Calculated properties

compound  space group  system  method  remark  result  expt.
AgCdSbS4  I-4  -  PBEsol  doubtful  mean electronic dielectric constant ε∞ 7.011; static refractive index n(0) averaged over directions 2.648  -
barium molybdenum selenide (BaMoSe4)  I4_1/a  -  PBEsol  doubtful  mean electronic dielectric constant ε∞ 9.648; static refractive index n(0) averaged over directions 3.106  -
rutile magnesium fluoride  P4_2/mnm  biaxial ε∥ = +2%, (110) plane  r²SCAN+D3(BJ)-ATM  -  mean electronic dielectric constant ε∞ 1.946; static refractive index n(0) averaged over directions 1.395  unstrained MgF2 (P42/mnm): refractive index = 1.35 (infrared); unstrained MgF2 (rutile, P42/mnm): electronic permittivity = 1.9
thallium cadmium titanium sulfide (Tl2CdTiS4)  I-42m  -  PBEsol  -  mean electronic dielectric constant ε∞ 8.848; static refractive index n(0) averaged over directions 2.975  -
Cs5AuO2Te  P4/mmm  -  PBEsol  doubtful  mean electronic dielectric constant ε∞ 3.822; static refractive index n(0) averaged over directions 1.955  -
cesium indium iodide (CsIn4I5)  R-3m  -  PBEsol  doubtful  mean electronic dielectric constant ε∞ 6.480; static refractive index n(0) averaged over directions 2.546  -
indium aluminum sulfide (InAlS3)  P6_3/mmc  biaxial ε∥ = +2%, (10-10) plane  PBEsol  doubtful  mean electronic dielectric constant ε∞ 7.743; static refractive index n(0) averaged over directions 2.783  -
rock-salt potassium bromide  Fm-3m  uniaxial strain ε = -3% along [111]  PBEsol+D3(BJ)  -  mean electronic dielectric constant ε∞ 2.624; static refractive index n(0) averaged over directions 1.620; refractive index difference ne − no -0.003  unstrained KBr (Fm-3m): electronic permittivity = 2.43, refractive index = 1.529 (at 8700 nm)
Al3PAsSb  P3m1  -  PBEsol  doubtful  mean electronic dielectric constant ε∞ 10.18; static refractive index n(0) averaged over directions 3.191  -
cesium lead hafnium selenide (Cs2PbHfSe4)  P2/m  -  PBEsol  doubtful  mean electronic dielectric constant ε∞ 8.272; static refractive index n(0) averaged over directions 2.876  -
Ga4P3As  R3m  -  PBEsol  doubtful  mean electronic dielectric constant ε∞ 11.24; static refractive index n(0) averaged over directions 3.353  -
calcium strontium orthosilicate  Cmcm  -  EV93  -  mean electronic dielectric constant ε∞ 3.662; static refractive index n(0) averaged over directions 1.914  -